tetragonal V$_{2}$Ir$_{9}$Cu [P4/mmm, #123], neutral Ir monovacancy (site 3 of 4), 48-atom cell, chemical potentials of the pure elements / PET-OMAD-S (machine-learned potential) / defect formation enthalpy ΔH$_{f}$: 2.74 eV
monoclinic AgHgPS$_{4}$ [Pc, #7], neutral P-on-Hg antisite, 28-atom cell, chemical potentials of the pure elements / r2SCAN (remark: doubtful: it includes the strain energy of another functional's geometry) / defect formation enthalpy ΔH$_{f}$: 2.17 eV
YSc5InN7 [Cm], neutral Li interstitial, 28-atom cell, from the pure elements / r2SCAN+D3(BJ) / defect formation enthalpy ΔH$_{f}$: 2.32 eV
rhombohedral Cd$_{4}$ZnSSe$_{4}$ [R3m, #160], neutral S-on-Se antisite (site 1 of 4), 30-atom cell, chemical potentials of the pure elements / PBEsol / defect formation enthalpy ΔH$_{f}$: -0.17 eV
tetragonal LaPtPdAl$_{2}$ [P4/nmm, #129], neutral Al-on-Pt antisite, 30-atom cell, chemical potentials of the pure elements / PBEsol / defect formation enthalpy ΔH$_{f}$: 1.79 eV
monoclinic Hg$_{3}$Zn$_{3}$SeTe$_{5}$ [Pm, #6], neutral Hg-on-Zn antisite (site 2 of 3), 24-atom cell, chemical potentials of the pure elements / optB88-vdW (remark: doubtful: it includes the strain energy of another functional's geometry) / defect formation enthalpy ΔH$_{f}$: 1.13 eV
monoclinic CdZn$_{2}$S$_{3}$ [Cm, #8], neutral Cd monovacancy (site 1 of 2), 36-atom cell, chemical potentials of the pure elements / PET-OMat-S+D3(BJ) (machine-learned potential) / defect formation enthalpy ΔH$_{f}$: 3.45 eV
orthorhombic Ta$_{2}$W$_{2}$MoSi$_{10}$ [Fmm2, #42], neutral W monovacancy (site 1 of 2), 45-atom cell, chemical potentials of the pure elements / r2SCAN+SOC (remark: doubtful: it includes the strain energy of another functional's geometry) / defect formation enthalpy ΔH$_{f}$: 4.13 eV
hexagonal BaMg$_{6}$Zn$_{4}$ [P$\bar{6}$m2, #187], neutral Zn monovacancy (9-fold site), 33-atom cell, chemical potentials of the pure elements / LDA (remark: doubtful: it includes the strain energy of another functional's geometry) / defect formation enthalpy ΔH$_{f}$: 0.88 eV
rhombohedral ordered In$_{0.5}$Ga$_{0.5}$As [R3, #146], neutral In monovacancy (site 2 of 2), 32-atom cell, chemical potentials of the pure elements / PBEsol+D3(BJ) (remark: doubtful: it includes the strain energy of another functional's geometry) / defect formation enthalpy ΔH$_{f}$: 2.12 eV
rhombohedral Ga$_{7}$P$_{2}$AsSb$_{4}$ [R3m, #160], neutral P monovacancy (site 2 of 2), 42-atom cell, chemical potentials of the pure elements / r2SCAN / defect formation enthalpy ΔH$_{f}$: 2.53 eV
Fe4TiSi3 [P4/mmm], neutral Si-on-Ti antisite, 32-atom cell, from the pure elements / SG4 / defect formation enthalpy ΔH$_{f}$: 0.68 eV